Calculated properties

AgCu₃O₂ in P2
functional: GGA-PBEsol
mh* (harmonic average over directions): 0.332 m_0

Cu₂InGaO₄ in Pnnm
functional: r²SCAN
remark: doubtful
mh* (harmonic average over directions): 3.066 m_0